r²SCAN+rVV10 gives amorphous As35Sb31Se34 (remark: a learned potential made the glass; this method failed its lab check; its conductivities tend to be low) a thermal conductivity (Allen-Feldman, 300 K) of 0.156 W/(m·K) and a heat diffusivity at room temperature of 0.113 mm²/s.

r²SCAN+rVV10 gives a-SiON0.67 (remark: a learned potential made the glass; this method failed its lab check; its conductivities tend to be low) a thermal conductivity (Allen-Feldman, 300 K) of 1.14 W/(m·K) and a heat diffusivity at room temperature of 0.588 mm²/s.

r²SCAN+rVV10 gives a-Se54Te25Si15Ge6 (remark: a learned potential made the glass; this method failed its lab check; its conductivities tend to be low) a thermal conductivity (Allen-Feldman, 300 K) of 0.121 W/(m·K) and a heat diffusivity at room temperature of 0.103 mm²/s.

r²SCAN+rVV10 gives a-Te48Se24Sb15Ge13 (remark: a learned potential made the glass; this method failed its lab check; its conductivities tend to be low) a thermal conductivity (Allen-Feldman, 300 K) of 0.133 W/(m·K) and a heat diffusivity at room temperature of 0.112 mm²/s.